Simulation summary

r²SCAN predicts that Ca4GaIr in C2/c has a ρ of 4.13 g cm⁻³.